First-principles data

Q: What does PBEsol give for η-Cu2In [#194]?
A: The electronic DOS in a window of about ±0.2 eV centered on the Fermi energy is 0.181 states/eV per atom.

Task: estimate the r2SCAN result for Sb2FeGaO6 [#146] (remark: doubtful: it includes the strain energy of another functional's geometry).
Answer: formation energy per atom -1.57 eV/atom

Q: What does HSE06 give for a sheet of PtSe2?
A: The calculated band gap is 1.94 eV.

Q: What does PBEsol give for CsLiMn3O6 [#5] (remark: doubtful)?
A: The direction-averaged hole mass m_h (harmonic mean) is 5.958 m0.